Crystal  Case  Method  Remark  Result
amorphous Al2O3 with 7.2 OH per nm²  Mo(CO)6 adsorbed on a full inhibitor layer of iodoethane (bound by EtI + H* → C2H5* + HI; 4.5 per nm²), less one molecule per cell,, 1.11 nm² cell  transition-state theory on ωB97M-V//r2SCAN+rVV10  not checked against measurements; one patch of a glass that a learned potential made; the slab has a lower form; with estimated vibrations  Arrhenius activation energy of molecular desorption (250 °C) 0.54 eV; log10 of the rate constant of molecular desorption in s⁻¹ (150 °C) 10.0; log10 of the rate constant of molecular desorption in s⁻¹ (250 °C) 11.2; log10 of the rate constant of molecular desorption in s⁻¹ (350 °C) 12.0
amorphous Si$_{3}$N$_{4}$ surface with 4.3 NH$_{2}$ nm⁻² and 4.3 NH nm⁻²  MoO2Cl2 adsorbed on a full inhibitor layer of benzenethiol (bound by PhSH + NH2* → C6H5S* + NH3; 3.4 per nm²), A = 1.16 nm² per cell  transition-state theory on ωB97M-V//r2SCAN+rVV10  not checked against measurements; one patch of a glass that a learned potential made; the slab has a lower form; with estimated vibrations  Arrhenius activation energy of molecular desorption (400 °C) 0.66 eV; log10 of the rate constant of molecular desorption in s⁻¹ (250 °C) 11.2; log10 of the rate constant of molecular desorption in s⁻¹ (400 °C) 12.6
a-SiO$_{2}$ slab with 4.1 surface OH per nm²  H2O adsorbed on a full inhibitor layer of ethanol (bound by EtOH + OH* → C2H5O* + H2O; 3.4 per nm²), A = 1.45 nm² per cell  transition-state theory on r2SCAN+rVV10  this method missed its lab check on layers' densities and losses; one patch of a glass that a learned potential made; the slab has a lower form  Arrhenius activation energy of molecular desorption (250 °C) 0.51 eV; log10 of the prefactor of molecular desorption in s⁻¹ (250 °C) 16.5; log10 of the rate constant of molecular desorption in s⁻¹ (150 °C) 10.4; log10 of the rate constant of molecular desorption in s⁻¹ (250 °C) 11.6; log10 of the rate constant of molecular desorption in s⁻¹ (350 °C) 12.4; log10 of the rate constant of molecular desorption in s⁻¹ (450 °C) 12.9
bare W(110)  dicarbonyl(methylcyclopentadienyl)(nitrosyl)molybdenum adsorbed on a full inhibitor layer of acetylacetone (enol) (bound by Hacac → C5H7O2* + ½ H2; 2.7 per nm²), 1.48 nm² cell  transition-state theory on r2SCAN+rVV10  not checked against measurements; with estimated vibrations  Arrhenius activation energy of molecular desorption (250 °C) 0.51 eV; log10 of the prefactor of molecular desorption in s⁻¹ (250 °C) 17.9; log10 of the rate constant of molecular desorption in s⁻¹ (150 °C) 11.8; log10 of the rate constant of molecular desorption in s⁻¹ (250 °C) 13.0
a-HfO$_{2}$ slab with 6.7 surface OH per nm²  tetrakis(dimethylamido)hafnium adsorbed on a full inhibitor layer of ethanol (bound by EtOH + OH* → C2H5O* + H2O; 5.9 per nm²), A = 1.19 nm² per cell  transition-state theory on HSE06-D3(BJ)//r2SCAN+rVV10  not checked against measurements; one patch of a glass that a learned potential made; with estimated vibrations  Arrhenius activation energy of molecular desorption (250 °C) 0.80 eV; log10 of the rate constant of molecular desorption in s⁻¹ (150 °C) 9.5; log10 of the rate constant of molecular desorption in s⁻¹ (250 °C) 11.3; log10 of the rate constant of molecular desorption in s⁻¹ (350 °C) 12.6
pristine Ru(0001)  tricarbonyl(1,3-cyclohexadiene)ruthenium adsorbed on a full inhibitor layer of pyridine (bound by pyridine → pyridine*; 2.5 per nm²), A = 1.57 nm² per cell  transition-state theory on r2SCAN+rVV10  not checked against measurements; it binds more strongly between the inhibitors; with estimated vibrations  Arrhenius activation energy of molecular desorption (250 °C) 0.61 eV; log10 of the prefactor of molecular desorption in s⁻¹ (250 °C) 18.1; log10 of the rate constant of molecular desorption in s⁻¹ (150 °C) 10.8; log10 of the rate constant of molecular desorption in s⁻¹ (250 °C) 12.2
pristine (100) surface of TiN  bis(ethylbenzene)molybdenum adsorbed on a full inhibitor layer of bis(dimethylamino)dimethylsilane (bound by SiMe2(NMe2)2 → SiC4H12N* + C2H6N*; 1.1 per nm²), less one molecule per cell,, A = 1.78 nm² per cell  transition-state theory on rev-vdW-DF2//r2SCAN+rVV10  not checked against measurements; a structure isn't fully relaxed; with estimated vibrations  Arrhenius activation energy of molecular desorption (250 °C) 0.71 eV; log10 of the rate constant of molecular desorption in s⁻¹ (150 °C) 10.3; log10 of the rate constant of molecular desorption in s⁻¹ (250 °C) 11.9; log10 of the rate constant of molecular desorption in s⁻¹ (350 °C) 13.0